## LiCuIn2Se4 in I-4
r²SCAN+rVV10 shifted to the HSE06 gap results
ordinary index n_o at 589 nm (E ⊥ c): 2.93
n (E ∥ c, λ = 589 nm): 2.85

## BaPd2SnSb in P21/m
r²SCAN results
mean Bader atomic volume of barium: 25.9 Å^3
mean Bader atomic volume of palladium: 22.7 Å^3
mean Bader atomic volume of tin: 24.2 Å^3
mean Bader atomic volume of antimony: 26.3 Å^3

## C12H6O3 in C2/c
r²SCAN+rVV10 shifted to the HSE06 gap results
n_∞: 1.88
high-frequency dielectric constant: 3.52
index of refraction n for 589 nm light: 1.94
Δn(λ → ∞): 0.478
Δn(589 nm): 0.538
Abbe's number: 18

## Bi2La4AsS in Imma
r²SCAN+rVV10 results
real dielectric function ε_1(633 nm): 7.7
imaginary part of the dielectric function at 633 nm: 7.3

## Sm3Si2O8Cl in Pnma
r²SCAN results
average QTAIM charge of Sm: 2.26 e
average QTAIM charge of Si: 3.31 e
average QTAIM charge of O: -1.58 e
average QTAIM charge of Cl: -0.77 e

## C11H6ClN4O3Re in P-1
HSE06 results
calculated band gap: 2.2 eV

## Mg2ZnAl9 in P4/mmm
r²SCAN results
volume-normalised absorption cross-section of a small spherical particle in water over 400–700 nm: 3.3 μm²/μm³
volume-normalised absorption cross-section of a small spherical particle in water over 700–1350 nm: 1.4 μm²/μm³

## CsRbNaI3 in P21/m
r²SCAN+rVV10 results
average QTAIM charge of Cs: 0.82 e
average QTAIM charge of Rb: 0.82 e
average QTAIM charge of Na: 0.86 e
average QTAIM charge of I: -0.84 e

## Ga2Fr2As2O in C2/m
r²SCAN+rVV10 results
electric field gradient V_zz at Fr: -14.1 ×10²¹ V/m²
quadrupole asymmetry parameter for francium: 0.45
electric field gradient V_zz at Ga: 1.76 ×10²¹ V/m²
quadrupole asymmetry parameter for gallium: 0.15
Ga quadrupolar coupling constant C_Q (absolute value): 7.27 MHz
frequency of the uppermost Ga NQR line: 3.65 MHz

## Bi2Mn2Ba in I4/mmm
r²SCAN+rVV10 results
electron effective mass m*: 0.40 m_0

## MgK3Cs3F8 in R-3m
r²SCAN results
hole effective mass in the ab plane: 9.2 m_0
m_h* (∥ c): 2.6 m_0

## BiRb2Cs4Sb in P-6m2
r²SCAN+rVV10 results
average QTAIM charge of Cs: 0.62 e
average QTAIM charge of Rb: 0.67 e
average QTAIM charge of Bi: -1.89 e
average QTAIM charge of Sb: -1.94 e